First-principles data

PBE+D3(BJ) run on Ti3TaSe8 [#164], point defect Va_Se^{×} (site 2 of 4), 36-atom cell finished: DOS near E_F (about ±0.4 eV) = 0.464 states/eV per atom
LDA (VWN) run on rock salt ScN [#225] finished: DOS near E_F (about ±0.4 eV) = 0.040 states/eV per atom
DFT-r2SCAN run on Al9Nb2Ta [#71], point defect Va_Al^{×} (site 4 of 4), 36-atom cell finished: DOS near E_F (about ±0.4 eV) = 0.301 states/eV per atom
DFT-PBE run on alpha-ThSi2-type LaSi2 [#141], point defect Al_Si, 1 in 20 finished: DOS near E_F (about ±0.4 eV) = 0.493 states/eV per atom
DFT-PBE run on Al4TaTi [#38], point defect Va_Al^{×} (site 4 of 4), 36-atom cell finished: DOS near E_F (about ±0.4 eV) = 0.463 states/eV per atom
DFT-PBE run on body-centered cubic V, point defect H_i^{×}, 32-atom cell finished: DOS near E_F (about ±0.4 eV) = 1.534 states/eV per atom
DFT-PBEsol run on rock-salt ZrC [Fm-3m] finished: DOS near E_F (about ±0.4 eV) = 0.163 states/eV per atom, Hill-averaged shear modulus G_H = 170.3 GPa, VRH Young's modulus = 412.2 GPa, elastic modulus C11 = 496.5 GPa, elastic modulus C12 = 107.5 GPa, elastic modulus C44 = 155.8 GPa; vs expt.: shear modulus = 170 GPa (single crystal), Young's modulus = 407 GPa (cubic, polycrystal, 293 K), C11 = 472 GPa (single crystal, 298 K, carbon-deficient, ZrC0.89 to ZrC0.94), C12 = 98.7 GPa (rock salt, single crystal), C44 = 159 GPa (rock salt, single crystal)
DFT-r2SCAN run on CuSr2O3 [#71], point defect Va_O^{×} (next to 2 Cu), 30-atom cell finished: DOS near E_F (about ±0.4 eV) = 0.140 states/eV per atom
DFT (LDA) run on Si3GeSn2 [#156] (remark: doubtful) finished: DOS near E_F (about ±0.4 eV) = 0.230 states/eV per atom
LAK run on MoN [P63/mmc], neutral Mo vacancy (site 1 of 2), 32-atom cell finished: DOS near E_F (about ±0.4 eV) = 0.369 states/eV per atom
GFN1-xTB (tight binding) run on CSi3 [#156], point defect As_Si (site 6 of 6), 1 in 24 (remark: doubtful) finished: DOS near E_F (about ±0.4 eV) = 0.165 states/eV per atom
DFT-PBE run on A15 PtNb3 [#223] (remark: doubtful) finished: DOS near E_F (about ±0.4 eV) = 1.040 states/eV per atom